First-principles data

| Formula | System | Theory | Remark | VBM depth below vacuum [eV] |
|---|---|---|---|---|
| GeBi2Te4 | sheet | WC | doubtful | 4.64 |
| ZrTiSn2S8 | 2D sheet, biaxial strain ε∥ = +3% | DFT (PBE) | - | 6.76 |
| tin(II) sulfide | 2D sheet, at the lattice parameters of SnSe | DFT (PBE) | - | 5.03 |
| SnGeSb4Te8 | 2D sheet | hybrid DFT (HSE06) | - | 5.00 |
| antimony(III) telluride | 2D sheet | DFT-LDA | - | 5.10 |
| CrI3 | sheet, +0.75% biaxial strain in its plane | DFT (PBE) | - | 5.47 |
| BiInSe2Te | sheet | HSE06@PBE | doubtful | 5.99 |
| ordered W0.5Mo0.5Se2 | 2D sheet, uniaxial strain of +3.6% in the sheet plane, transverse to the shortest primitive vector, no Poisson relaxation | LAK | - | 5.43 |
| GeSb2SeTe3 | 2D sheet | DFT (PBEsol) | doubtful | 4.99 |
| H2MnO2 | 2D sheet, biaxial strain ε∥ = +1% | PBE+D2 | - | 1.89 |
| InTe | sheet, -1% biaxial strain in its plane | PW91 | - | 5.51 |
| ordered Hg0.5Zn0.5Br2 | 2D sheet | DFT (PBEsol) | - | 6.76 |
| InSbTe3 | 2D sheet | DFT (PBEsol) | doubtful | 4.83 |
| antimony phosphide | 2D sheet | DFT (PBEsol) | - | 4.00 |
| GaSbSe2Te | 2D sheet | DFT (PBEsol) | doubtful | 5.00 |
| InScS3 | 2D sheet | DFT-LDA | - | 6.56 |
| tungsten dioxide | 2D sheet | DFT (PBE) | - | 6.60 |
| Sn5S9Se | sheet, +2% biaxial strain in its plane | DFT (r2SCAN) | doubtful | 6.85 |
| zirconium nitride bromide | 2D sheet | MS2 | - | 6.66 |
| GaTeCl | sheet | DFT (PBE) | - | 6.66 |
| BiSbSeTe2 | 2D sheet, biaxial strain ε∥ = +1.5% | DFT (PBEsol) | doubtful | 5.13 |
| Ga4TeSeS2 | 2D sheet, biaxial strain ε∥ = +2% | DFT-LDA | doubtful | 5.84 |
| GeSSe | 2D sheet, uniaxial strain of +2.4% in the sheet plane, transverse to the shortest primitive vector | hybrid DFT (HSE06) | doubtful: the result may owe much to the strain of another method's geometry | 6.03 |
| ordered Bi2S1.5Se1.5 | 2D sheet | PBE+D3 | doubtful | 5.79 |